Computed values

crystal  space group  system  functional  remark  maximum directional κ_L at 150 K from the r2SCAN+U phonon Boltzmann transport equation [W m⁻¹ K⁻¹]  κ_l,avg (150 K, isotopically pure, BTE, r²SCAN+U) [W m⁻¹ K⁻¹]  κ_ph,a (150 K, r2SCAN+U BTE) [W m⁻¹ K⁻¹]  b-axis lattice thermal conductivity κ_l at T = 150 K from Boltzmann transport theory at the r²SCAN+U level [W m⁻¹ K⁻¹]  κ_ph ∥ c (150 K, BTE, r2SCAN with Hubbard U) [W m⁻¹ K⁻¹]
Ag2BiNi2V2O8(AsO4)  I41/acd, #142  temperature: 150  r²SCAN+U  without scattering by spins  1.35  1.30  1.35  1.35  1.20